Within r2SCAN, a neutral Ca-on-Ga antisite in BaCaPt2Ga2 [P-3m1] (24-atom cell) is found to have a mean outward shift of the defect site's first shell of neighbours of 0.193 Å and a largest shift of a host atom of 0.364 Å. A neutral Sn vacancy (site 2 of 3) in In2Sn3S7 [P21/m] (48-atom cell) was studied in HSE06, where its mean outward shift of the defect site's first shell of neighbours equals 0.134 Å and its largest shift of a host atom equals 1.084 Å. Within HSE03, the Zr2TiVN4 (11-20) surface [R3m] (thickness t = 4.6 Å) is found to have a work function of 2.95 eV. The (110) surface of Ti2MoPd [Fm-3m] (8.8 Å film) was studied in PBEsol, where its density of states within about 0.2 eV of the Fermi level equals 0.813 states/eV per atom. Within r2SCAN, Sr5N2S2 [C2/m] is found to have a transverse speed of sound in a polycrystal of 2.601 km/s and an elastic Debye temperature of 294.5 K. A neutral strontium-site vacancy (site 4 of 4) in Sr7In3O2 [P2/m] (supercell of 24 atoms) was studied in r2SCAN, where its density of states within about 0.4 eV of the Fermi level equals 0.487 states/eV per atom. Within HSE06, copper incorporated on the magnesium sublattice in BaMgF4 [Cmcm] (substitution level 1/4) is found to have a lattice constant a of 4.271 Å, a lattice constant b of 14.43 Å, a lattice constant c of 5.688 Å, a mean distance from the doped site to its 6 nearest neighbours of 2.035 Å and a change in volume per atom of 0.292 %. FeCo6Ni5 [Immm] was studied in PET-OMat-S (machine-learned potential), where its bulk modulus equals 181 GPa.